MnFe2Pd4Ni5 (Pmm2) by PW91 -> net magnetic moment 1.19 μB per atom